| Crystal | Space group | Functional | Remark | Result |
|---|---|---|---|---|
| TlInSeBr6 | I-4 | DFT (PBEsol) | - | average high-frequency dielectric constant 6.819; static refractive index n(0) averaged over directions 2.611 |
| CaSnS3 | Pnma | DFT (PBEsol) | doubtful | average high-frequency dielectric constant 9.752; static refractive index n(0) averaged over directions 3.123 |
| Ag2GaBSeS3 | P1 | DFT (PBEsol) | - | average high-frequency dielectric constant 8.345; static refractive index n(0) averaged over directions 2.889 |
| Mg2ZrS2O2 | Cm | DFT (PBEsol) | - | average high-frequency dielectric constant 5.005; static refractive index n(0) averaged over directions 2.237 |
| RbNaCa2P2 | P4mm | r2SCAN+D4 | - | average high-frequency dielectric constant 5.339; static refractive index n(0) averaged over directions 2.311 |
| Zn2SeSF2 | P1 | r2SCAN meta-GGA | - | average high-frequency dielectric constant 3.519; static refractive index n(0) averaged over directions 1.876 |
| TiSiC2 | P6_3mc | DFT (PBEsol) | doubtful | average high-frequency dielectric constant 15.13; average lattice thermal conductivity at 300 K 74.87 W/m·K; phonon thermal conductivity perpendicular to the c-axis at 300 K 89.89 W/m·K; κ_ph ∥ c at 300 K 44.83 W/m·K; mean κ_lat of the monoisotopic crystal at T = 300 K 79.90 W/m·K; static refractive index n(0) averaged over directions 3.889 |
| Ba2Ga2TaNbO10 | P-1 | HLE16 | - | average high-frequency dielectric constant 4.077; static refractive index n(0) averaged over directions 2.019 |